Within PBEsol at r2SCAN's lattice, the N–N complex (N_{O}–N_{O}) in rutile GeO₂ (P4₂/mnm, No. 136) (C1-symmetric defect with net charge -1) is found to have a mean bond length d_N–Ge over 3 bonds of the defect N that forms the shortest single N–Ge contact of 1.862 Å and a mean bond length d_N–Ge over 3 bonds of the defect N whose shortest bond to Ge is the longer of the two of 1.862 Å.